Within DFT (r2SCAN), Ca2HfPt7P3 (space group I-4m2) is found to have an average QTAIM atomic volume of Ca of 12.4 Å^3, an average QTAIM atomic volume of Hf of 11.5 Å^3, an average QTAIM atomic volume of Pt of 20.1 Å^3 and an average QTAIM atomic volume of P of 15.5 Å^3.